Computed values

[LAK on r²SCAN geometries] amorphous InGaZnO4 of low density (5.53 g/cm³), O atom (bonded to 1 In and 2 Ga; 2.74 Å from the defect) at an O vacancy (charge 0; the missing O was bonded to 2 In and 1 Ga; nearest metals Ga at 1.2 Å, In at 1.8 Å, In at 2.6 Å, Ga at 3.3 Å and Zn at 3.6 Å) (remark: such values missed their lab check; a learned potential made the glass): oxygen-17 quadrupolar coupling C_Q = 4.62 MHz